DFT results

Task: estimate the transition-state theory on rev-vdW-DF2//r2SCAN+rVV10 result for the etch step (*Si)2(*SiBr)SiBr + H2O(g) + H2O(g) → (*Si)2(*SiBr)Si(OH) + HBr(g) + H2O(g) (H2O replacing Br, with a second H2O as the proton's relay) on Si(100)-(2×1), with one Br on each dimer atom (1.18 nm² cell) (remark: r2SCAN+rVV10 missed its lab check on barriers; the products lie above the transition state).
Answer: log10 k (k in s⁻¹, reaction from the adsorbed state, 25 °C) -0.6, log10 k (k in s⁻¹, reaction from the adsorbed state, 250 °C) 3.0 and log10 k (k in s⁻¹, reaction from the adsorbed state, 600 °C) 4.7